First-principles data

1. Sc$_{6}$ReO$_{12}$ (scandium rhenium oxide) (#148), (11-20)-oriented surface, film thickness 9.2 Å: DFT (r2SCAN) total magnetic moment per atom 0.05 μB/atom
2. TiV2NbO8 (Pm): DFT (PBEsol) total magnetic moment per atom 0.24 μB/atom
3. SmScSi (samarium scandium silicide) (#139), (100)-oriented surface, film thickness 8.5 Å: DFT (PBEsol) total magnetic moment per atom 2.06 μB/atom
4. YbMn$_{2}$Ge$_{2}$ (ytterbium manganese germanide) (#139), (100)-oriented surface, film thickness 3.9 Å: PBEsol+SOC (remark: 4f moments left out) total magnetic moment per atom 1.21 μB/atom
5. Ta-Cr compound Ta$_{4}$Cr, (100)-cut slab, ~7 Å slab cut parallel to {210} of the cubic parent structure, with V occupying the outermost Ta sites: hybrid DFT (HSE06) (remark: doubtful) total magnetic moment per atom 0.82 μB/atom
6. (100)-oriented Ni2TmP2 surface (I4/mmm), film 3.8 angstroms in thickness: vdW-DF-cx+U+SOC (remark: doubtful: the run may have ended in a false, metastable or unconverged electronic or spin state) total magnetic moment per atom 0.14 μB/atom
7. VSb3Se8 (R-3m): DFT (r2SCAN) total magnetic moment per atom 0.16 μB/atom
8. Al$_{2}$V$_{2}$O$_{7}$ (aluminum vanadium oxide) (#15), (001)-oriented surface, film thickness 4.8 Å: MGGAC total magnetic moment per atom 0.18 μB/atom
9. Ti-Co-Al compound TiCoAl$_{2}$ (#166), (11-20)-oriented surface, film thickness 8.3 Å: DFT (PBEsol) total magnetic moment per atom 0.30 μB/atom
10. Co$_{6}$BSn$_{2}$ (#225), (111)-oriented surface, film thickness 12.9 Å: hybrid DFT (HSE06) total magnetic moment per atom 1.15 μB/atom
11. Fe-Co compound Fe$_{3}$Co$_{5}$ (#156), (11-20)-oriented surface, film thickness 3.7 Å: DFT (r2SCAN) total magnetic moment per atom 2.34 μB/atom
12. Fe5Co3Pd2 (P4/mmm): DFT (r2SCAN) total magnetic moment per atom 2.16 μB/atom
13. Pt-Ni-Cu compound PtNi$_{2}$Cu$_{3}$ (#8), (010)-oriented surface, film thickness 7.8 Å: DFT (r2SCAN) total magnetic moment per atom 0.23 μB/atom
14. Fe3CoPt4 (P4/mmm), (110) surface, 7.6 Å film: hybrid DFT (HSE06) (remark: doubtful: the cells may be in different spin or electronic states, so their differences needn't come from the stated change) total magnetic moment per atom 1.76 μB/atom
15. Fe-Co-Pd-Ni compound FeCoPdNi (#99), (110)-oriented surface, film thickness 7.2 Å: vdW-DF-C09 total magnetic moment per atom 1.44 μB/atom
16. Co-Ni compound CoNi$_{2}$, (0001)-cut slab, ~12 Å slab cut parallel to {111} of the cubic parent structure, with Cu occupying the outermost Ni sites: DFT (LDA) total magnetic moment per atom 0.75 μB/atom